Task: estimate the r2SCAN+D3(BJ) result for C₃Nb₅S₆Ta (Cm).
Answer: E_f -1.11 eV per atom

Q: What does PET-OMAD-S (machine-learned potential) give for HfZrMo4O16 (Pm) (-0.8% biaxial strain in the (001) plane)?
A: The volume per atom is 17.7 Å^3/atom.

Q: What does r2SCAN+rVV10 give for intermetallic Ti₄CoCu₈Al₃ (P4/mmm) (under 12 GPa)?
A: The net magnetization is 0.31 μ_B/atom.

Q: What does DFT-PBEsol give for an atomically thin sheet of HfSn₂S₆ (hafnium tin sulfide) (biaxial in-plane strain ε = +1.2%)?
A: The average electron effective mass is 0.61 m_e.

Q: What does OFR2 give for L11 CuPt (+0.8% equibiaxial strain in (101̄0))?
A: The D(E) averaged from about 0.2 eV below to about 0.2 eV above EF is 0.428 states/eV per atom, the Fermi velocity averaged over the Fermi surface is 7.404 10⁵ m/s, the E_strained − E_unstrained is 1.597 meV/atom and the mean in-plane normal stress in the tension-positive convention is 2.777 GPa.

Task: estimate the r2SCAN+D3(BJ) result for AlPSe₂Te₂ (P1).
Answer: average electron effective mass 0.53 m_e

Task: estimate the DFT (r2SCAN) result for Hf3InO (Cmcm) (-1.5% biaxial strain in the (001) plane).
Answer: calculated E_gap 0.00 eV

Q: What does GW (G₀W₀@r2SCAN) give for PdSe₃Si (C2/m)?
A: The calculated E_gap is 2.01 eV.